Simulation summary

short-circuited TaN(111)/Al<sub>0.75</sub>Y<sub>0.25</sub>N(0001)/TaN(111) capacitor with a wurtzite film and Ta-terminated electrodes, 8 cation layers thick, ordered alloy with zigzag minority-cation chains, rock-salt TaN strained to match the film, abrupt single-domain model, interface with the polarization pointing away from it
functional: r2SCAN+rVV10
remark: not checked against measurements; the electrode is strained by up to 7.8%; an electrode reconstructed
areal density of contacts between yttrium in the film and tantalum in the electrode: 8.1 per nm²
d<sub>min</sub>(Y_film–Ta_electrode): 3.19 angstrom
mean contact distance between the film's yttrium and the electrode's tantalum atoms: 3.23 angstrom

amorphous Si<sub>52</sub>N<sub>56</sub>H<sub>16</sub> (a model of Si-rich SiN:H at 13 at.% H concentration), reaction Si-Si + H2O → Si-OH + H-Si of one molecule with one Si-Si bond, at a 2.5 Å bond chosen as representative, where the Si under attack is bound to 3 N and 1 Si and the departing Si to 3 N and 1 Si, the latter's back bonds at 81°, 109° and 133° to the bond
functional: PBE0-D3(BJ) on r2SCAN+rVV10 geometries
remark: the glass is a bond-switching model
calculated gamma-point energy gap of the simulation cell before exposure to the molecule: 4.08 eV
calculated cell bandgap at the Γ point with the molecule adjacent, prior to reaction: 4.09 eV